Mn in an interstitial position (Mn_i) in α-alumina (R-3c, no. 167) (charge state +3, 2 unpaired electrons, free-carrier scattering neglected, defect concentration 1 × 10²⁰ cm⁻³, directionally averaged) was studied in r2SCAN + T-matrix and Boltzmann transport (remark: this method missed its lab check on dopants that give free carriers; the defect's scattering is probably a little low; leaves out scattering by the defect's spin or reorientation), where its reduction in lattice thermal conductivity at 300 K equals 28 % and its thermal resistivity increment ΔW (300 K) equals 9.7 m K/kW.
An ordered monolayer of the thiol C12H10S (R-SH → RS* + ½ H2, R = biphenyl-4-yl) on bare NiAl(110) surface (Γ = 3.46 molecules nm⁻², 2/cell) was studied in rev-vdW-DF2 (remark: this kind of calculation missed its lab check; such tilts were far too large), where its average inclination of the tails to the substrate normal equals 44.5 degrees.
A Sr atom occupying a Hf lattice site adjacent to Cu in an interstitial position (Sr_Hf–Cu_i) in monoclinic hafnium oxide (defect charge 0, electron spin 1/2, point symmetry ~C1) was studied in r2SCAN on HSE06 geometries, where its combined contribution of all copper atoms to the net spin magnetisation equals 0.56 electrons, its combined contribution of all hafnium atoms to the net spin magnetisation equals -0.01 electrons, its combined contribution of all oxygen atoms to the net spin magnetisation equals 0.45 electrons and its combined contribution of all strontium atoms to the net spin magnetisation equals 0.00 electrons.
Within r2SCAN+rVV10, WF6 adsorbed on zinc-blende ZnS(110), with one H2S for each top Zn, a third of them split into SH and H (0.82 intact molecules per nm²) (remark: not checked against measurements) is found to have an adsorption energy (negative if bound) of -0.37 eV.
Within r2SCAN with HSE06 band edges, Si on As's site in luzonite Ga3AlAs4 (P-43m) (an ordered alloy, with the pure elements as reservoirs) (remark: not checked against measurements) is found to have a formation energy (EF = Eg/2) of 1.34 eV and a stable charge state q at midgap EF of -1 e.
An In atom occupying a Ga lattice site adjacent to a Zn atom occupying a Ga lattice site (In_Ga–Zn_Ga) in gallium nitride (net spin moment: 1 μB for charge 0, 0 μB for charge -1) was studied in DFT (r2SCAN) (remark: such values missed their lab check), where its 0 K emission peak width (FWHM) for capture of a CBM electron by the 0 charge state equals 0.29 eV.
Within ωB97M-V//r2SCAN+rVV10, the reaction O-SiMe2Cl* + O3 → O-SiMeCl(OOOMe)* (oxidant's insertion; following O-H* + SiMe2Cl2 → O-SiMe2Cl* + HCl; the grafted Si is bonded to one O of the surface) on α-cristobalite SiO2(101) with 4.9 single Si-OH groups per nm² (surface cell area 1.63 nm²) (remark: not checked against measurements; one determinant describes ozone poorly) is found to have a forward reaction barrier from the adsorbed state of 1.27 eV, a transition-state energy relative to the separated reactants of 1.19 eV, a backward reaction barrier of 4.22 eV and an energetic span δE, max(Ej − Ei) with state j after state i of 1.27 eV.
A C interstitial adjacent to F in an interstitial position (C_i–F_i) in 4H-silicon carbide (global-minimum configuration found for each charge state) was studied in DFT (r2SCAN) (remark: not checked against measurements), where its lowest principal value of the force dipole tensor at defect charge q = -3, Fermi level at the top of the valence band (positive when it dilates the crystal) equals 13.6 eV, its middle eigenvalue of the elastic dipole tensor, charge state -3, EF at the valence band maximum (positive for lattice expansion) equals 29.6 eV and its largest eigenvalue of the defect force-dipole tensor at charge -3, with the Fermi level at the valence band edge (positive when the defect expands the lattice) equals 44.6 eV.
Within r2SCAN ΔSCF on r2SCAN+rVV10 geometries, a C atom (bonded to 3 H and C) of intact adsorbed EtSH on Ta(110) (clean surface) (adsorption density 0.81 nm⁻²) (remark: its lab check passed, but had no case like this; at best metastable, as a reacted form is lower; a charge-transfer final state, so the main line may lie higher) is found to have a C 1s BE (vs. EF, one-point calibration to experiment) of 285.17 eV.
A gain peak (mostly the antisymmetric N-C stretch of CH3 bonded to N) in the infrared difference spectrum (after less before, reacting groups only, field normal to the surface, 20 cm-1 line width) of the step Ti(NMe2)4 → Ti(NMe2)3* + NMe2* on Ir(111) (clean) (1.0 nm² supercell) was studied in r2SCAN+rVV10 (remark: such values missed their lab check in r2SCAN+rVV10; the product may have lower forms), where its harmonic frequency ω equals 1168 cm⁻¹.
Within r2SCAN-D4/SMD//B3LYP-D4, the scission by HF(aq) with H3PO4(aq) of the Si–N bond in the Si(OH)2F-NHSiH3 cluster model of SiN_x (with 3 extra water molecules treated explicitly, 1 mol L⁻¹ preassembled etchant, via an associative pathway) (remark: this method missed its lab check) is found to have a relative Gibbs energy of the pre-reactive complex (25 °C, separated reactants as zero) of 5.1 kJ/mol, a G(TS1) − G(separated reactants) for Si–O formation at 25 °C of 40.5 kJ/mol, a free-energy difference at 25 °C (first intermediate, an adduct, minus separated reactants) of 1.0 kJ/mol, a Gibbs free energy ΔG at 25 °C of the second transition state, in which the Si–F bond forms and hydrogen is transferred, referenced to infinitely separated reactants of 39.6 kJ/mol, a G(INT2, adduct) − G(separated reactants) at 25 °C of -18.0 kJ/mol and a Gibbs free energy of TS3 (Si-O bond cleavage) relative to the separated reactants at 25 °C of 3.3 kJ/mol.
Within harmonic transition-state theory on RPBE//rev-vdW-DF2, the reaction Mo((CH3)3CN)2Cl2* → Mo(CH3C(CH2)(CH3)N)((CH3)3CN)Cl2* + H* on Mo(110) precovered with 11.4 H per nm² (1.75 nm² surface supercell) (remark: may be too fast, as any rise to the separated fragments isn't counted) is found to have a log10 of the rate constant of the forward reaction in s⁻¹ at 200 °C of 3.1, a log10 of the rate constant of the forward reaction in s⁻¹ at 300 °C of 4.7, a log10 of the rate constant of the forward reaction in s⁻¹ at 400 °C of 5.9 and a log10 of the unblocked reaction probability per gas-surface encounter at 300 °C (no blocking by the layer) of -8.9.
Within r2SCAN+rVV10, a single Mo adatom at a B step (with a triangular microfacet) of Mg(0001) (remark: this method missed its lab check on metal adatoms; the adatom is metastable, as it's lower once it enters or rearranges the surface; functionals disagree on its spin) is found to have a step-foot adsorption energy, E_ads = E(slab+atom) − E(slab) − E(atom) of -2.572 eV.
the gas-phase protolysis Ti(NH2)I3 + NH3 → Ti(NH2)2I2 + HI was studied in CCSD(T)//ωB97X-D3(BJ) (remark: the same calculation in ωB97M-V missed its lab check on transition metals' reaction enthalpies), where its ΔrH(298 K) equals 60.8 kJ/mol.
An O atom (of a hydroxyl; neighbours Zn at 1.91 Å (which has 4 O), Zn at 2.03 Å (4 O), Zn at 2.19 Å (5 O); H at 1.027 Å; 1.03 Å from the defect) at interstitial H (charge -1; as a hydroxyl; nearest metals Zn at 2.2 Å, Zn at 2.4 Å, Zn at 2.5 Å, Zn at 2.6 Å and Zn at 2.7 Å) in amorphous Ga-Zn-O with Ga:Zn = 1:2 was studied in LAK on r2SCAN geometries (remark: such values missed their lab check; a learned potential made the glass; metals trap two of the electrons, and in HSE06 such forms are almost never as stable as charge +1; includes a lasting rearrangement of the glass), where its C_Q (e²qQ/h) of ¹⁷O equals 3.98 MHz and its quadrupole asymmetry parameter η equals 0.49.
an SnS-type monolayer of Sn2SSe (Sn and S above, Sn and Se below) (in a form that is relaxed from a start with the two planes slid opposite ways, and the metals close together between the chalcogens, on the polar form's lattice) was studied in r2SCAN+rVV10 (remark: not checked against measurements), where its energy referenced to the polar state equals 258.72 meV per 4-atom cell.
Within DFT (r2SCAN), an In atom (bonded to 6 O; 3.76 Å from the defect) at an O vacancy (charge +2; the missing O was bonded to 1 In and 2 Ga; nearest metals Ga at 2.1 Å, In at 2.3 Å, Ga at 3.1 Å, Ga at 3.5 Å and In at 3.6 Å) in amorphous In-Ga oxide (In:Ga = 1:5) (remark: such values missed their lab check, which had only other elements; a learned potential made the glass) is found to have a nuclear quadrupole interaction constant C_Q(¹¹⁵In) of 371 MHz and a quadrupole asymmetry parameter η of 0.28.
a single Ru adatom on monolayer WS2 under 3% of biaxial tension was studied in r2SCAN+rVV10 (remark: this method missed its lab check on barriers), where its lowest hopping diffusion barrier equals 0.963 eV.
A Se atom occupying an O lattice site (Se_O) in orthorhombic lead zirconate (4f position with 2 nearest-neighbour Zr atoms (mean distance 2.05 Å), μ set by the pure elements) was studied in hybrid DFT (HSE06) (remark: an unsure finite-size correction; a lower state may be missing; not checked against measurements), where its E_form at the VBM (q = +6) equals -3.08 eV.
An O atom (bonded to 1 In, 2 Ga and 1 Zn; 3.29 Å from the defect) at interstitial H (charge +1; as a hydroxyl; nearest metals In at 2.4 Å, In at 2.6 Å, Ga at 3.0 Å, In at 3.1 Å and In at 3.3 Å) in amorphous In-Ga-Zn oxide (In:Ga:Zn = 3:2:1) was studied in DFT (r2SCAN) (remark: not checked against measurements; a learned potential made the glass; without the cell's charged background, about 0.2 eV higher per unit of positive charge; with the core hole its sign may differ), where its initial-state chemical shift of the O 1s binding energy from its mean in the defect-free film equals 0.23 eV and its initial-state O 1s core-level binding energy shift relative to the same atom in the defect-free structure equals -0.09 eV.
The etch step (*Ge)2(*SiH)Ge• + COF2(g) → (*Ge)2(*SiH)GeF + COF(g) (the dangling bond taking F from COF2) on Si0.5Ge0.5(100)-(2×1), with one H on each dimer atom (1.22 nm² cell) was studied in transition-state theory on HSE06-D3(BJ)//r2SCAN+rVV10 with a ωB97M-V cluster correction (remark: r2SCAN+rVV10 missed its lab check on barriers; one random arrangement of the alloy; semilocal DFT tends to lower or remove radicals' barriers), where its log10 of the reaction rate per free site in s⁻¹ from the gas phase at 1 Torr and 25 °C equals -21.5, its log10 of the reaction rate per free site in s⁻¹ from the gas phase at 1 Torr and 250 °C equals -11.1, its log10 of the reaction rate per free site in s⁻¹ from the gas phase at 1 Torr and 600 °C equals -5.3, its log₁₀[k(25 °C)/s⁻¹] for reaction from the adsorbed complex equals -14.0 and its log₁₀[k(250 °C)/s⁻¹] for reaction from the adsorbed complex equals -2.6.
Au at the Ru/TiN coincidence phase boundary, (0001) plane of Ru against the Ti-terminated (111) plane of TiN (energetically preferred site, 1.01 nm² of interface per solute atom, 16:13 surface cells matched at 13.9°, mismatch strain of 0.3% and 0.3% taken up by TiN) was studied in DFT (r2SCAN) (remark: an idealized interface, with no sites tried inside the TiN), where its distance from the Au solute to the nearest Ru atom equals 2.70 Å, its distance from the Au solute to the nearest Ti atom equals 2.76 Å, its distance from the Au solute to the nearest N atom equals 3.30 Å, its q_Bader of the Au solute equals -0.88 e, its Hirshfeld spin moment of the Au solute equals 0.00 Bohr magnetons and its V_Voronoi of the Au solute equals 14.8 Å3.
A Ta atom occupying a Zr lattice site adjacent to an Y atom occupying a Zr lattice site (Ta_Zr–Y_Zr) in baddeleyite (zirconia) (charge -1, spin 1/2, about C1 symmetry, nucleus: O with 1 Ta at 2.03 Å and 2 Zr at 2.09 to 2.15 Å, 2.03 Å from the atom with the most spin) was studied in PBEsol on HSE06 geometries, where its a_iso(¹⁷O) equals 3.48 MHz, its ¹⁷O dipolar hyperfine coupling T (A∥ = a_iso + 2T) equals -2.00 MHz, its ¹⁷O quadrupole coupling constant equals -1.51 MHz and its spin density integrated over the atom's Voronoi cell equals 0.028 electrons.
the non-polar Pbcn phase of HfO2 with 6.25% of the cations replaced by La and 1.56% of the O sites vacant for charge compensation (coherent with the (001) plane of the polar phase at -2% biaxial strain, in its own most stable orientation, one SQS supercell (Hf30La2O63)) was studied in r2SCAN+rVV10, where its average AIM (Bader) charge of La equals 2.15 e, its average AIM (Bader) charge of Hf equals 2.73 e and its average AIM (Bader) charge of O equals -1.37 e.
Within PBEsol on r2SCAN geometries, Ir on Re's site in Re (P63/mmc) (remark: not checked against measurements) is found to have a solution energy of Ir relative to bulk Ir of -0.81 eV.
the gas-phase protolysis TaH3Cp2 + CH3OH → TaH2(CH3O)Cp2 + H2 was studied in transition-state theory with Eckart tunneling on ωB97M-V//ωB97X-D3(BJ) (remark: this method missed its lab check on rates), where its log₁₀[k∞(100 °C)/(cm³ molec⁻¹ s⁻¹)] equals -32.3, its log₁₀[k∞(200 °C)/(cm³ molec⁻¹ s⁻¹)] equals -28.5, its log₁₀[k∞(300 °C)/(cm³ molec⁻¹ s⁻¹)] equals -25.9 and its log₁₀[k∞(400 °C)/(cm³ molec⁻¹ s⁻¹)] equals -24.1.
Within RPBE//r2SCAN+rVV10, the reaction N-WF3(NH2)2* + NH3 → N-WF2(NH2)3* + HF (co-reactant's ligand exchange; following N-H* + WF6 → N-WF5* + HF and then N-WF5* + NH3 → N-WF4(NH2)* + HF and then N-WF4(NH2)* + NH3 → N-WF3(NH2)2* + HF; the grafted W is bonded to one N of the surface; one surface proton has also moved) on β-Si3N4(0001) terminated with 6.0 NH2 and 6.0 NH groups per nm² (1.50 nm² surface cell) (remark: r2SCAN+rVV10 missed its lab check on barriers; a higher saddle may lie on the way; other bonds change too) is found to have a forward barrier, largest rise from a minimum to a saddle point of 0.80 eV and an overall barrier for reaction and desorption, taken as the largest uphill energy difference from any earlier to any later state of 1.18 eV.
Within r2SCAN on HSE06 geometries, a Zn atom occupying an Al lattice site adjacent to H in an interstitial position (Zn_Al–H_i) in aluminum nitride (charge -1, spin 1/2, about Cs symmetry, nucleus: Zn with 4 N at 2.01 to 2.04 Å, part of the defect, 2.37 Å from the atom with the most spin) (remark: this charge is never the stable one) is found to have a CQ(⁶⁷Zn) of -3.35 MHz and a spin density integrated over the atom's Voronoi cell of 0.000 electrons.
Within r2SCAN on r2SCAN+rVV10 geometries, a surface Ta atom (bonded to H and 3 N; level with the adsorbate-free surface's top heavy atom; one of 3 alike) beside reacted iPrOH (split into C3H7O (on Ta) and H (on Ta)) on bare θ-TaN(0001), ending in Ta (adsorption density 1.12 nm⁻²) (remark: the surface is metastable, as it has a lower form; other products may be lower) is found to have an initial-state Bader charge of Ta (no core hole) of 0.98 e and a Bader charge of Ta with the core hole (hole charge included) of 0.32 e.
Within DD-r2SCAN, a Sn atom occupying a La lattice site (Sn_La) in hexagonal lanthanum oxide (net spin moment: 1 μB for charge 0, 0 μB for charge -1) (remark: one charge is never the lowest (negative U); the host also self-traps holes; such values missed their lab check) is found to have a PL FWHM (0 K, hole capture, initial charge -1) of 0.51 eV.
Within r2SCAN+rVV10, SiH2Cl2 adsorbed on the bare (110) facet of Cu (0.93 intact molecules per nm²) (remark: at best metastable, as a reacted form is lower in r2SCAN+rVV10) is found to have a shortest Si(adsorbate)-Cu(surface) bond length of 2.40 Å, a shortest Cl(adsorbate)-Cu(surface) bond length of 2.37 Å, a shortest H(adsorbate)-Cu(surface) bond length of 1.63 Å, a largest change in Si-H bond length on adsorption of 0.193 Å and a largest change in Si-Cl bond length on adsorption of 0.182 Å.
Within r2SCAN+rVV10, a ferroelectric Pca2_1 Hf0.5Zr0.5O2(001) film sandwiched between O-terminated RuO2(100) electrodes under short-circuit conditions (8 cation planes thick, ordered alloy, rutile RuO2 strained to fit the film, abrupt single-domain model, polarization counted from cubic fluorite, with 1/2 N added for each outermost cation at its top interface, polarized away from the top interface) (remark: the same calculation in HSE06 missed its lab check; sensitive to spin) is found to have a φBn at the interface where P points from the electrode into the film of 3.40 eV, a conduction-band offset from the electrode Fermi level (P toward the interface) of 2.06 eV, a hole barrier height for polarization directed away from the interface of 1.18 eV and a p-type Schottky barrier with polarisation pointing towards the interface of 2.52 eV.